Simulation summary

Compound; Symmetry; System; Functional; Remark; Result
CuAu-type In0.5Ga0.5As; -; beryllium–hydrogen defect pair (Be_Ga–H_i), ordered model with indium and gallium on alternate (001) planes (actual alloy mostly disordered), defect charge 0; r2SCAN; -; "Bader charge of In (one atom 4.2 Å from the defect's centre) 0.71 e; Bader charge of In (mean over 2 atoms 4.5 Å from the defect's centre) 0.70 e; Bader charge of Ga (one atom 4.5 Å from the defect's centre) 0.68 e; Bader charge of As (mean over 2 atoms 4.6 Å from the defect's centre) -0.69 e; Bader charge of As (one atom 5.2 Å from the defect's centre) -0.70 e"
clean anatase-TiO2(101) slab; -; In atom (bonded to 3 C, and to O of the surface) of intact adsorbed InMe3, surface coverage 0.86 nm⁻²; r2SCAN on r2SCAN+rVV10 geometries; -; "Bader charge of In (ground state) 1.29 e; Bader charge of In (with the core hole, counting its charge) 1.67 e; adsorbate's gain of Bader electrons with the core hole (which overstates the charge transfer) 0.16"
TaB2; P6/mmm; In migration by the vacancy mechanism, on Ta's site, paired with a vacancy of Ta; r2SCAN; -; "Bader charge of In (in the lowest state) 1.31 e; magnetic moment of In (in the lowest state) 0 μB; relaxation volume (in the lowest state) 0.8 Å³; shortest In-B distance (in the lowest state) 2.34 Å; shortest In-Ta distance (in the lowest state) 2.97 Å"
V2N; P-31m; indium at an interstitial site (In_i); r2SCAN; -; "Bader charge of In -0.78 e; magnetic moment of In 0 μB; relaxation volume 24.0 Å³; shortest In-V distance 2.37 Å"
Ti2CN; I41/amd; In migration by the interstitial mechanism, an ordered alloy; r2SCAN; -; "Bader charge of In (at the transition state) 0.95 e; magnetic moment of In (at the transition state) 0 μB; relaxation volume (at the transition state) 30.9 Å³; shortest In-N distance (at the transition state) 1.95 Å; shortest In-C distance (at the transition state) 1.99 Å; shortest In-Ti distance (at the transition state) 2.28 Å"
MoSi2; I4/mmm; interstitial indium (In_i) diffusion; r2SCAN; -; "Bader charge of In (at the transition state) -0.59 e; magnetic moment of In (at the transition state) 0 μB; relaxation volume (at the transition state) 32.0 Å³; shortest In-Si distance (at the transition state) 2.34 Å; shortest In-Mo distance (at the transition state) 2.62 Å"
TaN; P-6m2; indium dopant on a tantalum site (In_Ta); r2SCAN; -; "Bader charge of In 1.16 e; magnetic moment of In 0 μB; shortest In-N distance 2.35 Å; shortest In-Ta distance 2.90 Å"
clean monoclinic HfO2(001) surface; -; In atom (bonded to 3 C, and to O of the surface) of intact adsorbed InMe3, surface coverage 0.95 nm⁻²; r2SCAN on r2SCAN+rVV10 geometries; the surface is metastable, as it has a lower form; "Bader charge of In (ground state) 1.34 e; Bader charge of In (with the core hole, counting its charge) 1.73 e; adsorbate's gain of Bader electrons with the core hole (which overstates the charge transfer) 0.19"